First-principles data

PBE0-D3(BJ)//ωB97X-D3(BJ) run on gaseous Co(allyl)(CO)⁺, doublet, cation of: (allyl)(carbonyl)cobalt finished: electronic energy of the quartet relative to the doublet = 0.29 eV